[PBEsol on r2SCAN geometries] W [Pm-3n], Ca migration by the vacancy mechanism, on W's site, paired with a vacancy of W (remark: not checked against measurements): energy barrier for migration parallel to [010] = 4.03 eV, upper limit on the migration energy for diffusion in all three dimensions = 4.60 eV, highest saddle-point energy for solute jumps, relative to the most stable solute–vacancy pair = 3.69 eV, binding energy of the solute–vacancy pair (positive values mean binding) = 2.00 eV
[RPBE] vacancy-mediated diffusion of substitutional P paired with a vacancy on the Al sublattice along the Σ3 (112)[1-10] symmetric tilt boundary of CsCl-type RhAl (remark: not checked against measurements): barrier height for diffusive migration along [1-10] = 1.97 eV, barrier height for diffusive migration along [11-1] = 2.19 eV, lowest-direction migration energy relative to bulk = -0.16 eV, migration barrier in the easiest direction minus the bulk's, plus the segregation energy = -0.50 eV
[optB86b-vdW on r2SCAN geometries] RuSi [Pm-3m], osmium diffusing by the vacancy mechanism, on the Ru sublattice, in a pair with one Ru vacancy (remark: not checked against measurements; sensitive to the numerical settings; activation energies built on it missed their lab check): migration barrier in all three dimensions = 4.35 eV, highest saddle-point energy for solute jumps, relative to the most stable solute–vacancy pair = 4.35 eV
[optB86b-vdW on r2SCAN geometries] Al3Nb [I4/mmm], iron diffusing by the vacancy mechanism, on the Al sublattice, in a pair with one Al vacancy (remark: not checked against measurements; activation energies built on it missed their lab check): migration energy in the (001) plane = 1.09 eV, upper limit on the migration energy for diffusion in all three dimensions = 1.18 eV, highest saddle-point energy for solute jumps, relative to the most stable solute–vacancy pair = 1.09 eV
[RPBE on r2SCAN geometries] ScAl [Pm-3m], Co migration by the vacancy mechanism, on Sc's site, paired with a vacancy of Sc (remark: not checked against measurements; the whole cell distorts, so it may depend on the cell's size; activation energies built on it missed their lab check): migration barrier in all three dimensions = 1.30 eV, highest saddle-point energy for solute jumps, relative to the most stable solute–vacancy pair = 1.30 eV
[PBEsol on r2SCAN geometries] Nb4N3 [I4/mmm], Y migration by the vacancy mechanism, on Nb's site, paired with a vacancy of Nb (remark: not checked against measurements; activation energies built on it missed their lab check): migration energy in the (001) plane = 3.93 eV, upper limit on the migration energy for diffusion in all three dimensions = 4.74 eV, highest saddle-point energy for solute jumps, relative to the most stable solute–vacancy pair = 3.93 eV
[r2SCAN] diffusion of the interstitial N in bulk RuAl (remark: this method missed its lab check): E_mig = 1.97 eV
[PBEsol on r2SCAN geometries] IrO2 [P42/mnm], Au migration by the interstitial mechanism (remark: not checked against measurements; a structure wasn't relaxed in its final electronic state): energy barrier for migration parallel to [001] = 0.05 eV, migration barrier in all three dimensions = 2.02 eV, solution energy at the highest saddle point, relative to bulk Au = 7.19 eV
[optB86b-vdW on r2SCAN geometries] Si2Ti [Cmcm], calcium diffusing by the vacancy mechanism, replacing silicon, paired with a silicon vacancy, with a < c < b (remark: not checked against measurements; activation energies built on it missed their lab check): energy barrier for migration parallel to [100] = 1.76 eV, upper-bound migration barrier for diffusion in the (010) plane = 1.88 eV, upper limit on the migration energy for diffusion in all three dimensions = 3.16 eV, highest saddle-point energy for solute jumps, relative to the most stable solute–vacancy pair = 1.76 eV
[RPBE on r2SCAN geometries] PtAl2 [Fm-3m], Au migration by the vacancy mechanism, on Al's site, paired with a vacancy of Al (remark: not checked against measurements; an upper bound; activation energies built on it missed their lab check): migration barrier in all three dimensions = 0.83 eV, highest saddle-point energy for solute jumps, relative to the most stable solute–vacancy pair = 0.55 eV
[optB86b-vdW on r2SCAN geometries] Mo2C [Pbcn], Bi migration by the vacancy mechanism, on Mo's site, paired with a vacancy of Mo, axes a < c < b (remark: not checked against measurements; activation energies built on it missed their lab check): energy barrier for migration parallel to [001] = 4.76 eV, upper limit on the migration energy for diffusion in all three dimensions = 4.96 eV, highest saddle-point energy for solute jumps, relative to the most stable solute–vacancy pair = 4.42 eV
[PBEsol] diffusion of the pair of substitutional Cu and a vacancy on Ta sites along the (10-13) twin boundary in WC-type TaN (remark: not checked against measurements): barrier height for diffusive migration along [1-210] = 2.36 eV, barrier height for diffusive migration along [30-3-2] = 5.68 eV